[r2SCAN with spin-orbit coupling] InAsTe in Pnma: E_inv (r2SCAN, negative for inverted bands) = 0.71 eV
[r2SCAN with spin-orbit coupling] MgPdTe in F-43m: E_inv (r2SCAN, negative for inverted bands) = -1.41 eV